HSE06 run on MgHgSn2P4 in I-4 finished: theoretical direct band gap = 1.35 eV, theoretical band-gap energy (incl. SOC) = 1.32 eV
HSE06, as a correction to r2SCAN+rVV10 run on trigonal CaZn2As2 (calcium zinc arsenide) in P-3m1, (11-20) face, atoms: as cut finished: IP (HSE06) = 3.99 eV, electron affinity (EA) from the HSE06 hybrid functional = 2.71 eV
r2SCANh run on triclinic Ca7GeMo8O32 in P1 finished: mean atomic volume = 13.0 Å³ per atom
r2SCAN run on Er2ZnGe3 in P6/mmm finished: formation energy from the elements = -0.58 eV per atom
r2SCAN run on Nb36PtSi23 in Pmm2 finished: net magnetization = 0.00 μ_B/atom
HSE06 run on triclinic Mg8Al8O7N8Se in P1 finished: mean atomic volume = 11.6 Å³ per atom
r2SCAN run on monoclinic La3Ir2O10 (lanthanum iridium oxide) in C2/m finished: mean atomic volume = 13.2 Å³ per atom
HSE06 run on orthorhombic HfSnO4 (hafnium tin oxide) in Cmmm finished: N_v*K* (electrons, HSE06) = 1, m_e* (HSE06, lightest direction) = 0.34 m_e, HSE06 electron effective mass along the heaviest direction = 0.44 m_e, minimum same-k energy spacing from the lowest conduction band to the next near the conduction band minimum in HSE06 = 2.06 eV, assured Fermi surface complexity factor for electrons from HSE06 = 1, assured DOS mass m_d* for electrons from HSE06 = 0.36 m_e
r2SCAN run on cubic Ir8B (iridium boride) in Fm-3m, no spin finished: mean atomic volume = 13.6 Å³ per atom
r2SCAN+rVV10 run on scheelite-type sodium technetate(VII), (101) face, atoms: as cut, against: water finished: ionization energy (IE) calculated with a semilocal XC functional = 6.12 eV, E_vac − E_CBM (semilocal DFT) = 3.05 eV
r2SCAN+rVV10 run on Na2AgSb in Cmcm, (110) surface, against: InP finished: ionization energy (IE) calculated with a semilocal XC functional = 3.47 eV, E_vac − E_CBM (semilocal DFT) = 2.64 eV
r2SCAN run on BaAg2Ge2 in I4/mmm finished: density ρ = 7.17 g cm⁻³, decomposition energy (negative if stable) = 17 meV atom⁻¹, electronic density of states at the Fermi level N(E_F) = 0.35 per eV per atom
r2SCAN+rVV10 run on monoclinic Ca3(TeO3)2Br2 in C2/m finished: mean atomic volume = 20.3 Å³ per atom
r2SCAN run on orthorhombic Ca2CdS3 (calcium cadmium sulfide) in Fdd2 (remark: or more) finished: largest principal effective mass of holes = 50 m_e
r2SCAN run on Rb2AgBiF6 in Fm-3m finished: VB1–VB2 splitting at the VBM = 0.57 eV
r2SCAN+rVV10 run on cubic MgRuSb (magnesium ruthenium antimonide) in F-43m finished: net magnetization = 0.00 μ_B/atom
HSE06 run on pyrite-type CdS2 in Pa-3, carriers: holes finished: HSE06 hole effective mass along the lightest direction = 0.55 m_e, largest eigenvalue of the HSE06 hole effective mass tensor = 0.55 m_e, assured DOS mass m_d* for holes from HSE06 = 1.45 m_e, hole Fermi surface complexity factor (HSE06) = 4.3, assured hole complexity factor calculated with the HSE06 hybrid functional = 4.3, smallest HSE06 direct gap between the top two valence bands near the band edge = 0.00 eV
r2SCAN+U+rVV10 run on orthorhombic GaVO4 (gallium orthovanadate) in Cmcm, (011) face finished: surface energy γ = 0.79 J m-2
r2SCAN run on (103)-oriented orthorhombic intermetallic LaMg5Zn2 surface in Immm finished: surface energy γ = 0.86 J m-2
r2SCAN+rVV10 run on cubic Sc3GaO6 (scandium gallium oxide) in Ia-3 finished: G = 83 GPa, modulus of elasticity in tension = 217 GPa
r2SCANh run on InSbTe3 in R3m finished: formation energy from the elements = -0.27 eV per atom
r2SCAN run on orthorhombic YNiSi (yttrium nickel silicide) in Pnma finished: mean atomic volume = 17.0 Å³ per atom
r2SCAN+rVV10 run on SrV2O5 in Pmmn, (031) surface finished: surface energy γ = 1.18 J m-2
r2SCANh run on triclinic PbZn16Ge8Si7N32 in P1 finished: net magnetization = 0.00 μ_B/atom
an optimally tuned hybrid (PBE-based, with a spin-orbit correction) run on KNa3WO5 in C2/m finished: theoretical lowest direct band gap minus fundamental band gap from the optimally tuned hybrid = 0.02 eV
r2SCAN run on Sc2InSe in P4/nmm finished: formation energy from the elements = -1.01 eV per atom
r2SCAN+rVV10 run on BiPdTe in P213 finished: density ρ = 9.84 g cm⁻³, decomposition energy (negative if stable) = -38 meV atom⁻¹, energy of cohesion = 3.53 eV per atom, electronic density of states at the Fermi level N(E_F) = 0.46 per eV per atom [expt.: density = 10 g/cm³ (michenerite)]
r2SCAN run on tetragonal Ra2ErO3Cl in P4/nmm (remark: 4f moments left out) finished: net magnetization = 0.00 μ_B/atom
r2SCAN run on tetragonal intermetallic ThMg4Al2 in P42/mnm finished: density ρ = 4.00 g cm⁻³, energy of cohesion = 2.96 eV per atom, electronic density of states at the Fermi level N(E_F) = 0.367 per eV per atom
r2SCAN+U run on monoclinic Ca5MnO6 (calcium manganese oxide) in C2/m finished: density ρ = 3.66 g cm⁻³, decomposition energy (negative if stable) = 16 meV atom⁻¹
r2SCAN run on (100)-oriented monoclinic ordered Cu2MgGeTe3.75Se0.25 surface in Cm finished: surface energy γ = 0.33 J m-2
r2SCAN run on orthorhombic Ti3NiC (titanium nickel carbide) in Cmcm, (130) face, no spin finished: surface energy γ = 2.12 J m-2